Simulation summary

aqueous [NbOF2(OH)(H2O)2], distorted octahedral, singlet / B3LYP-D4/C-PCM with no outer waters / Nb-F distance: 1.941 angstrom / Nb–O_oxo distance: 1.728 angstrom / Nb–O(hydroxide) bond distance: 1.921 angstrom / shortest Nb–OH2 bond length: 2.271 angstrom / maximum Nb–O(water) bond length: 2.425 angstrom